tetragonal SnCuTlN2 [P-4m2] was studied in LDA, where its volume equals 17 Å³/atom.
Within PBEsol, orthorhombic NbTiN2 [Pmm2] is found to have a volume of 10 Å³/atom.
Within AM05, orthorhombic HfZrSr2O6 [Amm2] (at 4 GPa) is found to have a volume of 14 Å³/atom.
Within AM05, orthorhombic Sn8CuPd [C222] is found to have a volume of 23 Å³/atom.